First-principles data

According to r²SCAN on HSE06 geometries, a phosphorus-on-silicon substitution in tetragonal ZrSiO4 [I4_1/amd] (charge 0, spin 1/2, about Cs symmetry, nucleus: Zr with 8 O at 2.19 to 2.33 Å, with the most spin) (remark: not checked against measurements; this charge is never the stable one) has a quadrupole coupling eQVzz/h of ⁹¹Zr of -45.4 MHz.
According to PBEsol on HSE06 geometries, a rhodium-on-hafnium substitution in ZrHfO4 [Pc] (polar orthorhombic phase, Hf and Zr in alternate (001) planes, charge -2, spin 1/2, about C1 symmetry, nucleus: Zr with 7 O at 1.96 to 2.29 Å, 3.49 Å from the atom with the most spin) (remark: not checked against measurements) has a quadrupole coupling eQVzz/h of ⁹¹Zr of -41.9 MHz.